Formula, Case, Theory, max Hirshfeld ρ_spin (one lone H on the central Si), Hirshfeld spin population on the trimethylsilylmethyl ligand
gaseous SiH3(CH2SiMe3)⁺, "doublet, cation of: (trimethylsilylmethyl)silane", ωB97X-D3(BJ), 0.07, 0.83